The (110) surface of CsCl-type CaHg (Pm-3m) (15.8 Å film) was studied in rev-vdW-DF2, where its specific surface energy equals 0.7 J/m².